HfMn2 in P6_3/mmc by r²SCAN -> nearest-neighbour spacing d(Mn–Mn) 2.51 Å, shortest Hf–Mn bond length 2.98 Å
CeMgPdSi2 in I-4m2 by r²SCAN -> nearest-neighbour spacing d(Si–Si) 2.36 Å, shortest Mg–Si bond length 2.59 Å, shortest Pd–Si bond length 2.59 Å, shortest Ce–Si bond length 3.16 Å